Ga6BAs7 in #160 was studied in PET-MAD-S 1.6 (machine-learned potential), where its elastic constant C44 equals 40.47 GPa, its ν_VRH equals 0.235, its Vickers hardness HV from an empirical formula equals 6.709 GPa, its aggregate compressional wave velocity VP equals 4.934 km s⁻¹, its speed of sound (shear waves, polycrystal) equals 2.902 km s⁻¹ and its Debye temperature derived from elastic moduli equals 344.7 K.
ZnCd3As8 in #164 was studied in r2SCAN+rVV10 (remark: doubtful: it includes the strain energy of another functional's geometry), where its enthalpy of formation equals 0.10 eV/atom.
Within GGA-PBEsol, LiAlS2 in P63/mmc is found to have an electron effective mass of 0.50 m₀.
arsenic trioxide in #160 was studied in rev-vdW-DF2 (remark: doubtful: it relaxed to a cell whose proportions differ from the given one's by over 8%), where its min. optical phonon freq. at Γ (imag. as negative) equals 30.93 cm⁻¹.
Mg2BrI3 in #6 (under uniaxial strain of +3% in the [010] direction, other dimensions fixed) was studied in rVV10, where its min. optical phonon freq. at Γ (imag. as negative) equals 56.68 cm⁻¹.
Within PET-OMAD-S (machine-learned potential), vanadium aluminum carbide MAX phase in #194 is found to have a mean atomic volume of 11.7 Å^3/atom.
Within DFT-LDA, YZrBi in #139 is found to have a calculated band gap of 0.00 eV.
Within r2SCAN meta-GGA, L12 YPd3 in Pm-3m is found to have an electron-phonon interaction constant lambda of 0.116 and a 300 K electron mean free path of 25.95 nm.
TiVMo2O6 in #146 (+2.4% isotropic strain within the (0001) plane) was studied in vdW-DF-C09 (remark: doubtful), where its total magnetic moment per atom equals 0.11 Bohr magnetons per atom.
Within DFT-LDA, Ca6Se3O2 in #12 (+1% isotropic strain within the (001) plane) is found to have a mean atomic volume of 21.8 Å^3/atom.
CaCd2PdPt in Cmcm was studied in r2SCAN+rVV10 (remark: doubtful), where its electronic DOS in a window of about ±0.2 eV centered on the Fermi energy equals 0.315 states/eV per atom.
Within HSE12s+SOC, Ni2HfGe2 in #139 is found to have an electronic DOS in a window of about ±0.2 eV centered on the Fermi energy of 0.336 states/eV per atom.